Calculated properties

| crystal | system | functional | remark | result |
|---|---|---|---|---|
| clean nickel (111) surface | ordered monolayer of the alcohol C10H5F17O (R-OH → RO* + ½ H2, R = 1H,1H,2H,2H-perfluorodecyl), 2.75 molecules/nm², 1 per cell | optB88-vdW on rev-vdW-DF2 geometries | this kind of calculation missed its lab check; such changes were mostly too negative; noisy by about 0.05 eV | work function difference (coated minus uncoated) -0.15 eV |
| bare WC(0001), ending in W | ordered monolayer of the amine C18H39N (R-NH2 → RNH2*, R = octadecyl), 3.9 molecules/nm², 2 per cell | r²SCAN+rVV10 on rev-vdW-DF2 geometries | this kind of calculation missed its lab check; such changes were mostly too negative | work function difference (coated minus uncoated) -2.68 eV |
| clean cobalt (0001) surface | ordered monolayer of the alcohol C10H5F17O (R-OH → RO* + ½ H2, R = 1H,1H,2H,2H-perfluorodecyl), 3.17 molecules/nm², 1 per cell | rev-vdW-DF2 | this kind of calculation missed its lab check; such changes were mostly too negative | work function difference (coated minus uncoated) -0.61 eV |
| 4H-SiC(0001) slab whose top Si atoms each carry one OH | ordered monolayer of the silanetriol C12H25F3O3Si (O-H* + R-Si(OH)3 → O-Si(OH)2R* + H2O, R = 12,12,12-trifluorododecyl), 3.49 molecules/nm², 2 per cell | rev-vdW-DF2 | this kind of calculation missed its lab check; on the hexagonally stacked one of this polytype's two terraces; such changes were mostly too negative; the silanes aren't cross-linked; the uncoated slab has two close forms, which differ in work function | work function change upon coating (vacuum level shift, no band bending) 2.11 eV |
| clean TiO2 anatase (101) | ordered monolayer of the thiol C6H5F9S (R-SH → RS* + H*, R = 1H,1H,2H,2H-perfluorohexyl, H* on a surface anion), 2.07 molecules/nm², 2 per cell | optB88-vdW on rev-vdW-DF2 geometries | this kind of calculation missed its lab check; such changes were mostly too negative; protons moved, so the layer isn't quite the equation's product | work function change upon coating (vacuum level shift, no band bending) -0.74 eV |
| pristine AlN(10-10) | ordered monolayer of the carboxylic acid C12H22O2 (R-COOH → RCOO* + H*, R = undec-10-enyl, H* on a surface anion), 3.24 molecules/nm², 1 per cell | BEEF-vdW on rev-vdW-DF2 geometries | this kind of calculation missed its lab check; such changes were mostly too negative | work function change upon coating (vacuum level shift, no band bending) -1.18 eV |
| pristine TiC(100) | ordered monolayer of the amine C12H27N (R-NH2 → RNH2*, R = dodecyl), 3.57 molecules/nm², 1 per cell | r²SCAN+rVV10 on rev-vdW-DF2 geometries | this kind of calculation missed its lab check; such changes were mostly too negative | work function difference (coated minus uncoated) -2.02 eV |
| bare RuO2(110) | ordered monolayer of the amine C4H11N (R-NH2 → RNH2*, R = butyl), 2.55 molecules per nm², 1 per cell | optB88-vdW on rev-vdW-DF2 geometries | this kind of calculation missed its lab check; r2SCAN+rVV10's magnetism here may be an artefact; such changes were mostly too negative; noisy by about 0.05 eV; without spin, though the layer may be magnetic | work function difference (coated minus uncoated) -1.83 eV |